Calculated properties

formula, system, method, remark, quadrupole coupling C_Q of ¹⁷O [MHz]
a-InGaZnO₄ at a low density of 5.53 g/cm³, "O atom (bonded to 2 In, 1 Ga and 1 Zn; 3.50 Å from the defect) at interstitial H (charge +1; as a hydroxyl; nearest metals Zn at 2.5 Å, Ga at 2.7 Å, In at 2.8 Å, Zn at 2.9 Å and Zn at 3.0 Å)", HSE06 on r²SCAN geometries, such values missed their lab check; a learned potential made the glass, 1.28